Computed values

Within B2GP-PLYP-D3(BJ)//ωB97X-D3(BJ), the gas-phase dissociative electron attachment e⁻ + MnI(CO)3 → Mn(CO)3⁻ + I (remark: not checked against measurements; the double hybrid and the other functionals disagree; a ground state's spin is unsure) is found to have a thermochemical threshold at 0 K of 3.10 eV.

the gas-phase dissociative ionization e⁻ + Y(MeCp)2 → Y(MeCp) + MeCp⁺ + 2 e⁻ was studied in PBE0-D3(BJ)//ωB97X-D3(BJ) (remark: not checked against measurements; a ground state's spin is unsure), where its thermochemical threshold at 0 K equals 12.08 eV.

a single Pt adatom on bare wurtzite ZnO(10-10) (unreacted with the surface) was studied in rev-vdW-DF2 (remark: the same calculation in r2SCAN+rVV10 missed its lab check; the program warned about an electronic state), where its adatom binding energy Eb, free-atom reference (positive = bound) equals 3.02 eV.

gaseous [AlH3]2 (name: aluminium trihydride dimer) was studied in r2SCAN-D4//ωB97X-D3(BJ) (remark: this method's mean absolute error is over its lab check's limit), where its vertical ionization potential equals 10.33 eV.

Within rev-vdW-DF2, the reaction between adsorbed Sc(CH3CH(CH2)CH3)I2 and adsorbed atomic hydrogen giving adsorbed ScI2 and CH3CH(CH3)CH3 on the (111) surface of Al3Sc terminated by aluminum and scandium (remark: the saddle is only one stage's, and another may be higher; DFT didn't follow the whole path) is found to have a breaking Sc-C bond distance at the TS of 2.28 Å, a C-H bond length in the transition state (forming bond) of 1.66 Å, a ν_imag of the transition state (magnitude, slab frozen) of 980 1/cm, a q_Bader(ads) at the TS of -0.65 e and a zero-point energy contribution to the forward activation barrier of -0.01 eV.

tetragonal YNi2Ge2 (space group I4/mmm, tetragonal) (r2SCAN structure) was studied in HSE06 + Boltzmann transport with a constant mean free path (remark: the same calculation in r2SCAN missed its lab check), where its ordinary low-field Hall coefficient RH for B ∥ a at 295 K (negative for electrons) equals 0.768 ×10⁻¹⁰ m³/C, its low-field ordinary RH (295 K, H ∥ c) equals -1.05 ×10⁻¹⁰ m³/C and its direction-averaged initial slope dρ_H/dB of the ordinary Hall resistivity at 295 K (negative if electron-like) equals 0.160 ×10⁻¹⁰ m³/C.

Within r2SCAN+rVV10, a shorted capacitor of tetragonal (P4mm) BaTiO3 (001) between Co-ended CoAl(001) electrodes (16 cation planes thick, ending in TiO2 below and BaO above, CsCl-type CoAl strained to fit the film, abrupt single-domain model, polarized toward the top interface) (remark: not checked against measurements) is found to have an out-of-plane strain at the film centre with respect to bulk constrained to the same in-plane lattice of -0.7 % and an avg. out-of-plane polar cation–anion offset (bulk) of 0.14 Å.

Within a mean-field microkinetic model on r2SCAN+rVV10//rev-vdW-DF2 (worse than guessing on published processes), thermal ALD of RuSi on Ru/Si-terminated CsCl-type RuSi(110) from RuF5, then Si3H8 (doses: 10 Pa for 2 s then 100 Pa for 10 s, with 5 s purges) (remark: this model missed its lab check; saturation is unsure, as dense layers rebuild the surface) is found to have a lowest deposition temperature within the ALD window, scanned from 50 to 400 °C of 125 °C and a maximum ALD window temperature in a 50–400 °C scan of 125 °C.

Within r²SCAN, threefold-coordinated Ge atom bonded to two Ge and one O, close to the SiO2/Ge(001) interface (0.6 Å into the Ge from interface 1, total charge +1, reaction: Ge-H + H in a bond of the channel → bare Ge + H2) (remark: one path at one site in one model; an end point may not be fully relaxed; the path dips below its end; only H's modes are counted, with one too many at the saddle; not checked against measurements) is found to have a zero-point energy of the transition state minus that of the reactant state, with hydrogen of -0.096 eV, a ΔE_ZPE‡ (forward, D) of -0.068 eV, a zero-point energy correction to the reverse barrier for hydrogen of -0.094 eV, a zero-point contribution to the barrier of the back reaction with deuterium of -0.066 eV, a reaction-energy shift from zero-point motion for ¹H of -0.002 eV and a zero-point energy contribution to ΔE of reaction, with deuterium of -0.001 eV.

Within r²SCAN, Pca2₁ HfO2 with 6.25% Sc on cation sites, compensated by vacancies on 1.56% of O sites (stress-free, one quasi-random Hf30Sc2O63 cell) (remark: not checked against measurements) is found to have a lattice parameter a of 5.240 Å, a b-axis lattice parameter of 5.030 Å and a lattice parameter c of 5.071 Å.

Within r2SCAN+rVV10, polar o-HfO2 with 6.25% of the cations replaced by Ce (clamped to the polar phase's (111) plane at -2% biaxial strain, in its own lowest orientation, one quasi-random Hf30Ce2O64 cell) is found to have an ECN of Ce of 6.7, a mean Ce bond length of 2.249 Å, an ECN of Hf of 6.8, a mean Hf bond length of 2.120 Å, an ECN of O of 3.4 and a mean O bond length of 2.124 Å.

Within r²SCAN, Bi replacing Hf (Bi_Hf) in monoclinic hafnium(IV) oxide (charge -1) (remark: such values missed their lab check) is found to have an initial-state chemical shift of the oxygen 1s binding energy for one atom 3.6 Å from the centre of the defect, referenced to the perfect lattice of -0.22 eV, an initial-state chemical shift of the oxygen 1s binding energy for one atom 4.3 Å from the centre of the defect, referenced to the perfect lattice of -0.34 eV and an initial-state chemical shift of the oxygen 1s binding energy for one atom 4.5 Å from the centre of the defect, referenced to the perfect lattice of -0.32 eV.

Within r2SCAN-D4//ωB97X-D3(BJ), the gas-phase dissociative ionization e⁻ + LaCl2(NHMe) → LaCl2⁺ + NHMe + 2 e⁻ (remark: not checked against measurements) is found to have a thermochemical threshold at 0 K of 9.62 eV.

Within ωB97X-D3(BJ), the reaction CuCl(g) + Si2Cl6(g) → Cu(SiCl3)(g) + SiCl4(g) is found to have a change in entropy from reactants to products at 298 K and 1 bar of 9.3 J/(mol K) and a ΣZPE(products) − ΣZPE(reactants) of 0.6 kJ/mol.

Within harmonic transition-state theory on r2SCAN+rVV10//rev-vdW-DF2, AlCl* and CH3CH(CH2)CH3* formation from Al(CH3CH(CH2)CH3)Cl* on the RhAl(110) surface terminated by aluminum and rhodium (remark: the same calculation in rev-vdW-DF2 missed its lab check on barriers) is found to have a log10 of the forward rate constant in s⁻¹ at 200 °C of 9.0, a log10 of the forward rate constant in s⁻¹ at 300 °C of 9.6, a log10 of the forward rate constant in s⁻¹ at 400 °C of 9.9 and a log10 of the site-normalized backward rate constant in s⁻¹ at unit coverages, 300 °C of 9.2.

gaseous FeH2 (name: iron dihydride) was studied in ωB97X-D3(BJ), where its harmonic vibrational frequency of mode 1 of 4 (ascending order) equals 182 1/cm, its harmonic vibrational frequency of mode 2 of 4 (ascending order) equals 182 1/cm, its harmonic vibrational frequency of mode 3 of 4 (ascending order) equals 1662 1/cm and its harmonic vibrational frequency of mode 4 of 4 (ascending order) equals 1767 1/cm.

Within transition-state theory on HSE06-D3(BJ)//r2SCAN+rVV10, HfI4 adsorbed on amorphous Ta2O5 with 4.7 OH per nm² (1.27 nm² cell, gas at 10 Pa) (remark: not checked against measurements; includes a surface proton's move; one patch of a glass that a learned potential made; the slab has a lower form) is found to have a log10 of the equilibrium site occupancy (fraction of sites) by the intact molecule at 250 °C, neglecting reactions of 0.0.

Within r2SCAN+rVV10 on rescaled r2SCAN geometries, one Cl atom captured by the Al monovacancy in cubic platinum dialuminide (space group Fm-3m, cubic) (remark: not checked against measurements; a lower, broken-up form of the interstitial isn't counted) is found to have a log₁₀(N_vac/N_host) for a trapped Cl fraction of 0.5 at T = 100 °C of -34.4, a log₁₀(N_vac/N_host) for a trapped Cl fraction of 0.5 at T = 400 °C of -18.6 and a log₁₀(N_vac/N_host) for a trapped Cl fraction of 0.5 at T = 800 °C of -11.2.

A Ga atom (bonded to 4 O; 3.22 Å from the defect) at an O vacancy (charge 0; the missing O was bonded to 2 In and 1 Ga; nearest metals In at 1.6 Å, Ga at 1.9 Å, In at 2.0 Å, Ga at 3.2 Å and Ga at 3.2 Å) in amorphous In-Ga-Zn oxide (In:Ga:Zn = 1:3:2) was studied in LAK on r2SCAN geometries (remark: such values missed their lab check; a learned potential made the glass), where its ⁷¹Ga quadrupole coupling C_Q (eQV_zz/h) equals 22.9 MHz.

The reaction Si-O + NH3 → Si-NH2 + H-O of one molecule with one Si-O bond in SiO2 glass of ordinary density modelled by the bond-switching method (at one 1.61 Å bond picked as typical, with the attacked Si bonded to 4 O, and the leaving O to 2 Si at an angle of 132° to the bond) was studied in PBE0-D3(BJ) on r2SCAN+rVV10 geometries (remark: the same calculation in r2SCAN+rVV10 missed its lab check on reaction energies; the glass is a bond-switching model; the attacked bond doesn't fully break), where its reaction energy relative to the gas-phase molecule and the pristine glass (negative = exothermic) equals 1.36 eV.

the gas-phase protolysis MoO2Cl2 + (CH3)2NNH2 → MoO2(CH3N(CH3)NH)Cl + HCl was studied in ωB97M-V//ωB97X-D3(BJ) (remark: this method missed its lab check on activation energies), where its activation enthalpy at 298 K relative to the separated reactants on the singlet surface equals 10.0 kJ/mol.

the gas-phase ligand exchange Rh(CH2CHCH2)3 + SiH3N(CH3)2 → Rh(CH2CHCH2)2(N(CH3)2) + SiH3CH2CHCH2 was studied in ωB97M-V//ωB97X-D3(BJ), where its κ_Eckart (highest TS, 100 °C) equals 1, its κ_Eckart (highest TS, 200 °C) equals 1, its κ_Eckart (highest TS, 300 °C) equals 1 and its κ_Eckart (highest TS, 400 °C) equals 1.

Within LAK + Boltzmann transport with a constant mean free path, LaCoAl4 (space group Pmma) (r2SCAN structure, axes b < c < a) (remark: the same calculation in r2SCAN missed its lab check; a component's sign depends on the scattering that is assumed) is found to have an ordinary low-field Hall coefficient RH for B ∥ a at 295 K (negative for electrons) of -5.66 ×10⁻¹⁰ m³/C, a low-field ordinary Hall constant at 295 K for a field applied along the b direction (positive if hole-like) of 6.97 ×10⁻¹⁰ m³/C, a low-field ordinary RH (295 K, H ∥ c) of -3.08 ×10⁻¹⁰ m³/C and a direction-averaged initial slope dρ_H/dB of the ordinary Hall resistivity at 295 K (negative if electron-like) of -0.592 ×10⁻¹⁰ m³/C.

Within a collision-limit estimate on r2SCAN-D4//PBE0-D3(BJ), the gas-phase reaction Co(acnac)2 → Co(acnac) + acnac (acnac: 4-methylamino-3-penten-2-onato) (remark: not checked against measurements; a ground state's spin is unsure) is found to have a maximum possible log10 k∞ at 200 °C, k∞ in s⁻¹ of -25.6, a maximum possible log10 k∞ at 300 °C, k∞ in s⁻¹ of -17.5 and a maximum possible log10 k∞ at 400 °C, k∞ in s⁻¹ of -11.8.

Within DD-r2SCAN, interstitial Ga in β-Ga2O3 (space group C2/m) (net spin 0 μB at charge +3 and 1 μB at charge +2) (remark: one charge is never the lowest (negative U); such values missed their lab check) is found to have a vertical optical ionization energy, electron to the conduction band, initial charge state +2 of 2.92 eV.

An H atom (neighbours In at 1.82 Å (which has 4 O), In at 1.98 Å (4 O); nearest O at 2.58 and 2.65 Å) at an O vacancy holding one H (charge -1; as H on metal; the missing O was bonded to 3 In; nearest metals In at 2.1 Å, In at 2.2 Å, In at 2.3 Å, In at 2.6 Å and In at 3.6 Å) in a-In–Ga–Zn–O with cation ratio In:Ga:Zn = 10:1:1 was studied in HSE06 on r2SCAN geometries (remark: such values missed their lab check, which had only other elements; a learned potential made the glass; it may ionize in a larger cell; metals trap two of the electrons, and in HSE06 such forms are almost never as stable as charge +1), where its electric quadrupole coupling constant C_Q of the ²H nucleus equals 0.050 MHz and its EFG tensor asymmetry equals 0.56.

O on N's site next to a vacancy of N in β-Si3N4 (space group P63/m) (charge +1, spin 1/2, on the N site with 3 Si at a mean 1.73 Å and the N site with 3 Si at a mean 1.74 Å, about Cs symmetry, nucleus: N with 3 Si at 1.72 to 1.74 Å, 3.52 Å from the atom with the most spin, mean of 2 alike) was studied in HSE (remark: this charge is never the stable one), where its nitrogen-14 hyperfine interaction tensor eigenvalue closest to zero equals 7.78 MHz, its nitrogen-14 hyperfine interaction tensor eigenvalue with the middle absolute value equals 7.87 MHz, its A(¹⁴N) principal value (largest in magnitude) equals 13.9 MHz and its part of the ¹⁴N hyperfine constant a_iso due to core-electron spin polarization equals -1.78 MHz.

CH3CH2I* dissociation to CH2CH2I* + H* at the (111) surface of nickel was studied in r2SCAN+rVV10//rev-vdW-DF2 (remark: not checked against measurements), where its energy change of the surface reaction, each species adsorbed on its own equals 0.65 eV.

The reaction Ni(NMe2)* + Cl* + HNMe2(g) → Ni(NMe2)2* + HCl(g) at a top Ni atom (originally bonded to 5 Cl) on NiCl2(10-14) (1.44 nm² cell) was studied in RPBE//r2SCAN+rVV10 (remark: not checked against measurements; its electronic state is in doubt), where its energy of reaction for ligand uptake equals 1.27 eV.

Within scalar-relativistic Hartree-Fock, an isolated pair of neutral He and Tc atoms (lowest electronic state found, head-on collision, by centre-of-mass energy) (remark: not checked against measurements) is found to have a minimum interatomic separation R_min in a collision at 1000 eV of 0.2658 Å and a minimum interatomic separation R_min in a collision at 3000 eV of 0.1492 Å.

The removal of one surface atom as Co(g) on initially bare CoSi2(111), ending in a Si-Co-Si trilayer, after adsorbing 12.8 H per nm² (1.10 nm² cell) was studied in RPBE//r2SCAN+rVV10 (remark: not checked against measurements; an upper bound), where its lowest removal energy found among the sites, with any ligands supplied by the surface equals 5.35 eV.

rhombohedral BaCu2Ga (space group R-3m, rhombohedral) (r2SCAN structure) was studied in r2SCAN + SOC + Boltzmann transport with a constant mean free path (remark: the same calculation in r2SCAN missed its lab check; so anisotropic that a polycrystal's value can lie far from the mean), where its ordinary low-field Hall coefficient RH for B ∥ a at 295 K (negative for electrons) equals 0.538 ×10⁻¹⁰ m³/C, its low-field ordinary RH (295 K, H ∥ c) equals 3.79 ×10⁻¹⁰ m³/C and its direction-averaged initial slope dρ_H/dB of the ordinary Hall resistivity at 295 K (negative if electron-like) equals 1.62 ×10⁻¹⁰ m³/C.